tetragonal Sr2CaAu4Sn3 intermetallic (space group P-4m2) by DFT-r2SCAN -> states at the Fermi level per eV per atom of its element (Sr 4d) 0.47, states at the Fermi level per eV per atom of its element (Ca 3d) 0.38, states at the Fermi level per eV per atom of its element (Au 5d) 0.096, states at the Fermi level per eV per atom of its element (Sn 5s) 0.037, states at the Fermi level per eV per atom of its element (Sn 5p) 0.58
tetragonal Sr2Sn3 intermetallic (space group P4/mbm) by DFT-r2SCAN -> states at the Fermi level per eV per atom of its element (Sr 4d) 0.28, states at the Fermi level per eV per atom of its element (Sn 5s) 0.096, states at the Fermi level per eV per atom of its element (Sn 5p) 0.48
orthorhombic DyCoSn intermetallic (space group Pnma) by DFT-r2SCAN -> states at the Fermi level per eV per atom of its element (Dy 5d) 0.54, states at the Fermi level per eV per atom of its element (Co 3d) 0.69, states at the Fermi level per eV per atom of its element (Sn 5s) 0.010, states at the Fermi level per eV per atom of its element (Sn 5p) 0.18
orthorhombic Sr2CuGa3 intermetallic (space group Fmmm) by DFT-r2SCAN -> states at the Fermi level per eV per atom of its element (Sr 4d) 0.29, states at the Fermi level per eV per atom of its element (Cu 3d) 0.078, states at the Fermi level per eV per atom of its element (Ga 4s) 0.028, states at the Fermi level per eV per atom of its element (Ga 4p) 0.49
orthorhombic scandium copper telluride (Sc7Cu2Te2) (space group Imm2) by DFT-r2SCAN -> states at the Fermi level per eV per atom of its element (Sc 3d) 0.99, states at the Fermi level per eV per atom of its element (Cu 3d) 0.11, states at the Fermi level per eV per atom of its element (Te 5s) 0.008, states at the Fermi level per eV per atom of its element (Te 5p) 0.038
monoclinic La2NiGa intermetallic (space group P21/m) by DFT-r2SCAN -> states at the Fermi level per eV per atom of its element (La 5d) 0.94, states at the Fermi level per eV per atom of its element (La 4f) 0.096, states at the Fermi level per eV per atom of its element (Ni 3d) 0.45, states at the Fermi level per eV per atom of its element (Ga 4s) 0.032, states at the Fermi level per eV per atom of its element (Ga 4p) 0.51
NaPdNp2Se4 (space group Cmcm) by DFT-r2SCAN -> states at the Fermi level per eV per atom of its element (Pd 4d) 0.70, states at the Fermi level per eV per atom of its element (Np 6d) 0.14, states at the Fermi level per eV per atom of its element (Np 5f) 0.65, states at the Fermi level per eV per atom of its element (Se 4p) 0.26
tetragonal strontium copper indium sulfide (SrCu2InS4) (space group I-42m) by DFT-r2SCAN -> states at the Fermi level per eV per atom of its element (Sr 4d) 0.11, states at the Fermi level per eV per atom of its element (Cu 3d) 0.70, states at the Fermi level per eV per atom of its element (In 5s) 0.011, states at the Fermi level per eV per atom of its element (In 5p) 0.042, states at the Fermi level per eV per atom of its element (S 3p) 0.44
Fe3Co (space group C2/m) by DFT-r2SCAN -> states at the Fermi level per eV per atom of its element (Fe 3d) 0.30, states at the Fermi level per eV per atom of its element (Co 3d) 0.20
Ba2Zn3Sn (space group Fmmm) by DFT-r2SCAN -> states at the Fermi level per eV per atom of its element (Ba 5d) 0.55, states at the Fermi level per eV per atom of its element (Zn 3d) 0.004, states at the Fermi level per eV per atom of its element (Sn 5s) 0.020, states at the Fermi level per eV per atom of its element (Sn 5p) 0.34
Ag3Zn2Ga (space group Cmcm) by DFT-r2SCAN -> states at the Fermi level per eV per atom of its element (Ag 4d) 0.043, states at the Fermi level per eV per atom of its element (Zn 3d) 0.007, states at the Fermi level per eV per atom of its element (Ga 4s) 0.11, states at the Fermi level per eV per atom of its element (Ga 4p) 0.32
BaMg2PtGa (space group I4mm) by DFT-r2SCAN -> states at the Fermi level per eV per atom of its element (Ba 5d) 1.00, states at the Fermi level per eV per atom of its element (Pt 5d) 0.22, states at the Fermi level per eV per atom of its element (Ga 4s) 0.050, states at the Fermi level per eV per atom of its element (Ga 4p) 1.58
hexagonal titanium copper phosphide (TiCu2P2) (space group P63/mmc) by DFT-r2SCAN -> states at the Fermi level per eV per atom of its element (Ti 3d) 1.34, states at the Fermi level per eV per atom of its element (Cu 3d) 0.083, states at the Fermi level per eV per atom of its element (P 3p) 0.14
Sc6SnGe2Se3 (space group C2/m) by DFT-r2SCAN -> states at the Fermi level per eV per atom of its element (Sc 3d) 0.28, states at the Fermi level per eV per atom of its element (Sn 5s) 0.001, states at the Fermi level per eV per atom of its element (Sn 5p) 0.30, states at the Fermi level per eV per atom of its element (Ge 4s) 0.001, states at the Fermi level per eV per atom of its element (Ge 4p) 0.13, states at the Fermi level per eV per atom of its element (Se 4p) 0.041
monoclinic manganese vanadium selenide (Mn2VSe3) (space group P21/m) by r2SCAN+rVV10 -> states at the Fermi level per eV per atom of its element (Mn 3d) 0.21, states at the Fermi level per eV per atom of its element (V 3d) 0.69, states at the Fermi level per eV per atom of its element (Se 4p) 0.11
trigonal ordered Zr0.5Ti1.5C (space group P-3m1) by DFT-r2SCAN -> states at the Fermi level per eV per atom of its element (Zr 4d) 0.59, states at the Fermi level per eV per atom of its element (Ti 3d) 0.75, states at the Fermi level per eV per atom of its element (C 2p) 0.075
monoclinic yttrium magnesium sulfide (Y5MgS6) (space group C2/m) by DFT-r2SCAN -> states at the Fermi level per eV per atom of its element (Y 4d) 0.67, states at the Fermi level per eV per atom of its element (S 3p) 0.056
orthorhombic YHfCu6 intermetallic (space group Pmm2) by DFT-r2SCAN -> states at the Fermi level per eV per atom of its element (Y 4d) 0.73, states at the Fermi level per eV per atom of its element (Hf 5d) 1.42, states at the Fermi level per eV per atom of its element (Cu 3d) 0.10
cubic Rh2FeAl intermetallic (space group Fm-3m) by DFT-r2SCAN -> states at the Fermi level per eV per atom of its element (Rh 4d) 0.95, states at the Fermi level per eV per atom of its element (Fe 3d) 1.58, states at the Fermi level per eV per atom of its element (Al 3p) 0.18
orthorhombic calcium gallium silicide (Ca3Ga2Si) (space group Pnma) by DFT-r2SCAN -> states at the Fermi level per eV per atom of its element (Ca 3d) 0.54, states at the Fermi level per eV per atom of its element (Ga 4s) 0.032, states at the Fermi level per eV per atom of its element (Ga 4p) 0.62, states at the Fermi level per eV per atom of its element (Si 3p) 0.35
tetragonal lanthanum gold tin germanide (La2Au4Sn3Ge) (space group P-4m2) by DFT-r2SCAN -> states at the Fermi level per eV per atom of its element (Ge 4p) 0.34
rhombohedral Mn4Co8Ga3Al intermetallic (space group R-3m) by DFT-r2SCAN -> states at the Fermi level per eV per atom of its element (Mn 3d) 0.35, states at the Fermi level per eV per atom of its element (Co 3d) 0.43, states at the Fermi level per eV per atom of its element (Ga 4s) 0.019, states at the Fermi level per eV per atom of its element (Ga 4p) 0.18, states at the Fermi level per eV per atom of its element (Al 3p) 0.10
tetragonal barium iridium palladium antimonide (Ba2Ir3PdSb4) (space group P-4m2) by DFT-r2SCAN -> states at the Fermi level per eV per atom of its element (Ba 5d) 0.43, states at the Fermi level per eV per atom of its element (Ir 5d) 0.69, states at the Fermi level per eV per atom of its element (Pd 4d) 0.36, states at the Fermi level per eV per atom of its element (Sb 5s) 0.031, states at the Fermi level per eV per atom of its element (Sb 5p) 0.42
monoclinic iron copper antimonide (Fe3CuSb8) (space group P2/m) by DFT-r2SCAN -> states at the Fermi level per eV per atom of its element (Fe 3d) 0.68, states at the Fermi level per eV per atom of its element (Cu 3d) 0.14, states at the Fermi level per eV per atom of its element (Sb 5s) 0.027, states at the Fermi level per eV per atom of its element (Sb 5p) 0.21
tetragonal MnCoZn2 intermetallic (space group I4/mmm) by DFT-r2SCAN -> states at the Fermi level per eV per atom of its element (Mn 3d) 0.27, states at the Fermi level per eV per atom of its element (Co 3d) 0.42, states at the Fermi level per eV per atom of its element (Zn 3d) 0.009
ScIrAl (space group Pnma) by DFT-r2SCAN -> states at the Fermi level per eV per atom of its element (Sc 3d) 0.81, states at the Fermi level per eV per atom of its element (Ir 5d) 0.31, states at the Fermi level per eV per atom of its element (Al 3p) 0.60
Sc2MgInC (space group P4/mmm) by DFT-r2SCAN -> states at the Fermi level per eV per atom of its element (Sc 3d) 0.61, states at the Fermi level per eV per atom of its element (In 5s) 0.019, states at the Fermi level per eV per atom of its element (In 5p) 0.84, states at the Fermi level per eV per atom of its element (C 2p) 0.28
rhombohedral copper antimonide (Cu2Sb3) (space group R-3c) by DFT-r2SCAN -> states at the Fermi level per eV per atom of its element (Cu 3d) 0.11, states at the Fermi level per eV per atom of its element (Sb 5s) 0.046, states at the Fermi level per eV per atom of its element (Sb 5p) 0.44
Hf (space group R-3m) by DFT-r2SCAN -> states at the Fermi level per eV per atom of its element (Hf 5d) 0.78
orthorhombic Ta5GaAlSn intermetallic (space group Fmmm) by DFT-r2SCAN -> states at the Fermi level per eV per atom of its element (Ta 5d) 0.78, states at the Fermi level per eV per atom of its element (Ga 4s) 0.018, states at the Fermi level per eV per atom of its element (Ga 4p) 0.16, states at the Fermi level per eV per atom of its element (Al 3p) 0.14, states at the Fermi level per eV per atom of its element (Sn 5s) 0.021, states at the Fermi level per eV per atom of its element (Sn 5p) 0.13
monoclinic Y4CoAg intermetallic (space group C2/c) by DFT-r2SCAN -> states at the Fermi level per eV per atom of its element (Y 4d) 0.79, states at the Fermi level per eV per atom of its element (Co 3d) 0.35, states at the Fermi level per eV per atom of its element (Ag 4d) 0.047
hexagonal SnMo4GeC2 (space group P-6m2) by DFT-r2SCAN -> states at the Fermi level per eV per atom of its element (Mo 4d) 0.91, states at the Fermi level per eV per atom of its element (Sn 5s) 0.054, states at the Fermi level per eV per atom of its element (Sn 5p) 0.21, states at the Fermi level per eV per atom of its element (Ge 4s) 0.018, states at the Fermi level per eV per atom of its element (Ge 4p) 0.18, states at the Fermi level per eV per atom of its element (C 2p) 0.10